Q: What does GGA-PBEsol give for ferrous niobate(001) surface (space group C2/m) (11.9 Å film)?
A: The magnetization M is 0.44 μB/atom.